r²SCAN+SOC run on MgZnIn(11-20) surface in P-6m2, slab thickness = 9.3 Å finished: WF = 4.2 eV
TASK run on Sr2Ni4Ga3Sn in C222 finished: N(E) within ~0.4 eV of E_F = 0.516 states/eV per atom
PBEsol run on Hf2N2Se in Immm finished: mean atomic volume = 17 Å³/atom
PBEsol run on SrCa2Au in P4/mmm, Li substituting for Au, 1 in 8 finished: N(E) within ~0.4 eV of E_F = 0.915 states/eV per atom
HSE06 run on Cd6SSe4Te in Cm, neutral V_Cd (site 2 of 6), 36 atoms/cell finished: calculated maximum bandgap in the neighbourhood of the Fermi energy = 1.398 eV, calculated electronic gap between occupied and empty levels = 0.000 eV
r2SCAN run on La2Cu3GaGe4 in P-4m2, In_Ge (site 1 of 3), sublattice concentration 1/16 finished: energy of substitution = 0.3 eV
HSE06 run on Ba2IrO3 in Immm, (010) surface, 8.0 Å film (remark: doubtful: it includes the strain energy of another functional's geometry) finished: surface energy γ = 0.9 J/m^2
r2SCAN run on Cs2CuNbS4 in Fddd finished: electron effective mass m* = 2.38 mₑ